Computed values

Compound & Symmetry & System & Method & Remark & Result & experiment \\
\hline
amorphous Ga-Zn mixed oxide with a molar Ga-to-Zn ratio of 1:2 & - & O atom (bonded to 1 Ga and 3 Zn; 3.29 Å from the defect) at interstitial H (charge +1; as a hydroxyl; nearest metals Zn at 2.3 Å, Zn at 2.4 Å, Ga at 2.5 Å, Zn at 2.5 Å and Zn at 2.5 Å) & HSE06 on r²SCAN geometries & such values missed their lab check; a learned potential made the glass & ¹⁷O quadrupolar coupling constant C_Q -2.75 MHz & - \\
Mo3Si & Pm-3n & Cr3Si-type structure & RPBE & - & length of lattice vector a 4.927 Å & a = 4.89 Å (cubic) \\
amorphous multicomponent oxide with In, Ga and Zn cations in a mole ratio of 3:1:1 & - & O atom (of a hydroxyl; neighbours In at 2.17 Å (which has 6 O), In at 2.18 Å (6 O); H at 0.979 Å; 0.98 Å from the defect) at interstitial H (charge -1; as a hydroxyl; nearest metals Ga at 2.6 Å, Ga at 2.7 Å, In at 2.7 Å, In at 2.8 Å and In at 3.2 Å) & LAK ΔSCF on r²SCAN geometries & a learned potential made the glass; metals trap two of the electrons, and in HSE06 such forms are almost never as stable as charge +1; without the cell's charged background, about 0.2 eV higher per unit of positive charge & O 1s core-level binding energy shift relative to the O average in the defect-free film 0.43 eV & - \\
Si(100)-(2×1), with one OH and one H on each dimer, and every OH on the same side of the row & - & C atom (in a molecule with no bond to the surface; bonded to 3 C) of intact adsorbed benzaldehyde, coverage 0.85 per nm² & r²SCAN ΔSCF on r²SCAN+rVV10 geometries & not checked against measurements; the surface is metastable, as it has a lower form; at best metastable, as a reacted form is lower & initial-state part of the C 1s shift (relative to C bonded to 3 C in gaseous benzaldehyde) 0.61 eV & - \\
amorphous In-Zn mixed oxide with a molar In-to-Zn ratio of 1:1 & - & O atom (neighbours Zn at 1.87 Å (which has 2 O), Zn at 1.92 Å (4 O), In at 2.11 Å (6 O); 3.26 Å from the defect) at an O vacancy holding one H (charge 0; as H on metal; the missing O was bonded to 1 In and 2 Zn; nearest metals Zn at 1.8 Å, Zn at 1.9 Å, In at 2.7 Å, Zn at 3.2 Å and Zn at 3.7 Å) & HSE06 on r²SCAN geometries & a learned potential made the glass; this form is never the stable one in HSE06 & integrated s spin density within the atom's PAW sphere 0.002 electrons; α minus β p-electron population in the atom's PAW sphere 0.036 electrons & - \\
TiN(111) where the next N layer is entirely O, one in three of which bears H & - & reaction O-H* + TiCl4 → O-TiCl3* + HCl (first ligand exchange), 0.93 nm² slab cell & transition-state theory on rev-vdW-DF2//r²SCAN+rVV10 & r2SCAN+rVV10 missed its lab check on barriers; a structure isn't fully relaxed & decadic logarithm of the rate per available site in 1/s, from the gas phase over the barrier, at 1 Torr and 200 °C 4.0; decadic logarithm of the rate per available site in 1/s, from the gas phase over the barrier, at 1 Torr and 300 °C 3.6; decadic logarithm of the rate per available site in 1/s, from the gas phase over the barrier, at 1 Torr and 400 °C 3.3; log10(k/s⁻¹) from the adsorbed state at 100 °C 8.1; log10(k/s⁻¹) from the adsorbed state at 200 °C 9.3; log10(k/s⁻¹) from the adsorbed state at 300 °C 10.1 & - \\
OZn & - & magnesium–tin complex (Mg_{Zn}–Sn_{Zn}), charge +1, spin 1/2, about Cs symmetry, nucleus: O with 1 Mg at 1.96 Å and 3 Zn at 1.97 to 2.02 Å, 3.18 Å from the atom with the most spin & PBEsol on HSE06 geometries & probably depends on the cell's size & isotropic hyperfine parameter a for ¹⁷O -19.0 MHz; axial component of the ¹⁷O hyperfine tensor, (A∥ − A_iso)/2 -1.00 MHz; ¹⁷O quadrupole coupling constant 2.12 MHz; atomic spin population (Voronoi partitioning) 0.012 electrons & - \\
amorphous Ga-Zn mixed oxide with a molar Ga-to-Zn ratio of 1:1 & - & O atom (bonded to 2 Ga and 2 Zn; 3.12 Å from the defect) (the lower in coupling of 2 such) at an O vacancy holding two H (charge 0; as two H on metals; the missing O was bonded to 2 Ga and 1 Zn; nearest metals Ga at 1.8 Å, Ga at 1.9 Å, Zn at 2.4 Å, Zn at 2.6 Å and Ga at 3.4 Å) & HSE06 on r²SCAN geometries & such values missed their lab check; a learned potential made the glass; includes a lasting rearrangement of the glass; the sign means little, as η is near 1 & ¹⁷O quadrupolar coupling constant C_Q -2.99 MHz & - \\
corundum (Al₂O₃) & - & lanthanum–oxygen complex (La_{Al}–Oᵢ), charge -1, spin 1/2, about C1 symmetry, nucleus: Al with 7 O at 1.84 to 2.12 Å, 1.85 Å from the atom with the most spin & HSE06 & this charge is never the stable one; the isotropic part lacks core polarization & principal ²⁷Al hyperfine coupling of smallest magnitude -27.2 MHz; intermediate-magnitude principal value of the ²⁷Al hyperfine tensor -30.6 MHz; largest-magnitude principal value of the ²⁷Al hyperfine tensor -31.7 MHz & - \\
product complex of the gas-phase protolysis Sc(Me-amd)3 + HI → Sc(Me-amd)2I + HMe-amd & - & singlet; HMe-amd: N,N'-dimethylacetamidine, Me-amd: N,N'-dimethylacetamidinate & ωB97M-V//ωB97X-D3(BJ) & not checked against measurements & 298 K enthalpy referenced to the isolated reactants -153.0 kJ mol⁻¹ & - \\
amorphous multicomponent oxide with In, Ga and Zn cations in a mole ratio of 3:2:1 & - & In atom (bonded to 4 O at 2.04 to 2.12 Å), sample 5, generated by quenching, no defect introduced & r2SCAN & such values missed their lab check, which had only other elements; a learned potential made the glass & ¹¹⁵In quadrupolar coupling constant C_Q -241 MHz; EFG asymmetry parameter η 0.89 & - \\
a free-standing (10-10) film of 6 cation layers cut from wurtzite (P63mc) ZnO & - & 2×1 cell, bare, doped with 1 Mg for Zn per 34 Å² cell, dopants in the middle layers & one-shot HSE06 on r²SCAN+rVV10 orbitals and geometries & not checked against measurements & solution energy (taking up rock-salt MgO and giving off wurtzite ZnO) 0.147 eV per Mg & - \\
monoclinic HfO₂ & P2₁/c & calcium–tantalum complex (Ca_{Hf}–Ta_{Hf}), charge -2, spin 1/2, about C1 symmetry, nucleus: Ta with 7 O at 1.96 to 2.26 Å, part of the defect and with the most spin & HSE06 & transition-metal guests' couplings missed their lab check; much of the isotropic part may be the PAW potential's error; the PAW potential made test molecules' isotropic parts too large; the orbital term is left out, and may be large; the isotropic part lacks core polarization; in a test radical the isotropic part was over 25% off the all-electron value & isotropic part a_iso of the ¹⁸¹Ta hyperfine tensor -456 MHz & - \\
amorphous InGaZnO4 of low density (4.75 g/cm³) & - & Zn atom (bonded to 3 O; 2.50 Å from the defect) at two interstitial H from a split H2 (charge 0; as one H on metal and a hydroxyl; the metals nearest to either H are Zn at 1.6 Å, Ga at 2.5 Å, Zn at 2.5 Å, Ga at 3.2 Å and In at 3.7 Å) & r2SCAN & not checked against measurements; a learned potential made the glass; with the core hole its sign may differ & initial-state ΔBE(Zn 1s) vs. the Zn mean in the defect-free film 0.68 eV; defect-induced initial-state shift in the Zn 1s binding energy of the same atom -0.31 eV & - \\
gallium dangling bond back-bonded to three N atoms with an H atom added, near the interface of Si₃N₄ on GaN(11̄00) & - & 0.6 angstroms inside the GaN from interface 1 & HISS & one site in one model; shallow levels aren't counted; a lower structure may be missing; the carrier is trapped on other atoms nearby & q(EF = E_VBM), GaN 1 e; q(EF = E_CBM), GaN 0.00 e & - \\
PtS₂-supported PtSSe layer (Se-Pt-S upward) in AbC AcB registry & - & sites labeled bottom to top, uppercase for anions and lowercase for cations, strained to the same lattice parameter & HSE06 on r²SCAN+rVV10 geometries & not checked against measurements & energy of the top of the valence band measured from the vacuum level on the upper side, at 0.23 of the distance from Γ to K -6.786 eV; wavefunction weight on layer 1 from the bottom at the valence band edge Ev 37 %; wavefunction weight on layer 2 from the bottom at the valence band edge Ev 63 %; CBM with respect to the top-surface vacuum level (at 0.50 of the distance from Γ to M) -5.052 eV; layer-resolved CBM weight (layer 1, numbered bottom to top) 78 %; layer-resolved CBM weight (layer 2, numbered bottom to top) 22 % & - \\